First-principles data

transition-state theory on optB88-vdW//r2SCAN+rVV10 predicts that the reaction Hf(NMe2)4 → C8H23HfN4* + H* (by C-H scission; Hf(NMe2)4 = tetrakis(dimethylamido)hafnium) at a full inhibitor layer of bis(dimethylamino)dimethylsilane (bound by SiMe2(NMe2)2 → SiC6H17N2* + ½ H2; 1.9 per nm²), less one molecule per cell, on Ru (0001), bare (1.57 nm² cell, gas at 10 Pa) (remark: not checked against measurements; an unconfirmed saddle; assumes that the H is carried off; with estimated vibrations) has a log10 of the net turnover frequency in s⁻¹ at 150 °C, neglecting competing reactions of -0.6, a log10 of the net turnover frequency in s⁻¹ at 250 °C, neglecting competing reactions of -1.6 and a log10 of the net turnover frequency in s⁻¹ at 350 °C, neglecting competing reactions of -2.4.
transition-state theory on rev-vdW-DF2//r2SCAN+rVV10 gives the reaction O-H* + Mo(NtBu)2(NMe2)2 → O-Mo(NtBu)2(NMe2)* + HNMe2 (Mo(NtBu)2(NMe2)2 = bis(tert-butylimido)bis(dimethylamido)molybdenum) on amorphous Al₂O₃ with 7.2 OH per 100 Å² of surface (2.22 nm² cell, gas at 10 Pa) (remark: this method missed its lab check on sticking probabilities; includes a surface proton's move; no saddle was found; one patch of a glass that a learned potential made; the path is probably at a poor site; the slab has a lower form) a log10 of the net turnover frequency in s⁻¹ at 150 °C, neglecting competing reactions of 0.0, a log10 of the net turnover frequency in s⁻¹ at 250 °C, neglecting competing reactions of 0.0, a log10 of the net turnover frequency in s⁻¹ at 350 °C, neglecting competing reactions of 0.0 and a log10 of the net turnover frequency in s⁻¹ at 450 °C, neglecting competing reactions of -0.1.
transition-state theory on optB88-vdW//r2SCAN+rVV10 gives the reaction [C4H9O3P]H* + MoCl5 → [C4H9O3P]MoCl4* + HCl at a full inhibitor layer of butylphosphonic acid (bound by BuPO3H2 + H* → PC4H10O3* + H2; 5.1 per nm²), less one molecule per cell, on Si(100)-(2×1), with one H on each dimer atom (1.18 nm² cell, gas at 10 Pa) (remark: not checked against measurements; from a constrained structure, not a true saddle; the true top may be higher; with estimated vibrations) a log10 of the net turnover frequency in s⁻¹ at 250 °C, neglecting competing reactions of 0.2, a log10 of the net turnover frequency in s⁻¹ at 400 °C, neglecting competing reactions of 0.1 and a log10 of the net turnover frequency in s⁻¹ at 550 °C, neglecting competing reactions of 0.1.
transition-state theory on ωB97M-V//r2SCAN+rVV10 predicts that the reaction Mo(CO)6 → Mo(CO)5* + CO at a full inhibitor layer of 2,2,6,6-tetramethyl-3,5-heptanedione (enol) (bound by Hthd + NH2* → C11H19O2* + NH3; 1.7 per nm²), less one molecule per cell, on amorphous Si3N4 with 4.3 NH2 and 4.3 NH per nm² (1.16 nm² cell, gas at 10 Pa) (remark: not checked against measurements; its edge-sharing tetrahedra may be unusually reactive; one patch of a glass that a learned potential made; the reference layer relaxed to a lower form; the slab has a lower form; with estimated vibrations) has a log10 of the net turnover frequency in s⁻¹ at 150 °C, neglecting competing reactions of -6.6, a log10 of the net turnover frequency in s⁻¹ at 250 °C, neglecting competing reactions of -5.4 and a log10 of the net turnover frequency in s⁻¹ at 350 °C, neglecting competing reactions of -4.6.